compound, theory, resistance-area product [fΩ m²]
Ru (10-14) grain boundary, "LDA (CP2K, unrelaxed, basis: double-ζ polarised, mesh ang: 28, transmission mesh ang: 130)", 0.596
a Σ5(210) grain boundary in Cu with S for its roomy atom, "r2SCAN (our DFT code, on a learned potential's structure, cutoff ev: 500, mesh ang: 28, transmission mesh ang: 130)", 0.857
a Σ3(112) grain boundary in Cu, "r2SCAN (CP2K, on a learned potential's structure, mesh ang: 28, transmission mesh ang: 130)", 0.105
Mo Σ5(310) grain boundary, "LDA (SIESTA, unrelaxed, basis: single-ζ polarised, mesh ang: 28, reach ang: 9, transmission mesh ang: 130)", 0.611
Ru (20-21) grain boundary with C segregated to interstitial sites 1 and 2, "r2SCAN (our DFT code, on a learned potential's structure)", 0.855